First-principles data

## Ga2AlPAs2 (P3m1), (11-20) surface plane, t_film = 10.0 Å
PBEsol results
E_surf: 0.8 J m⁻²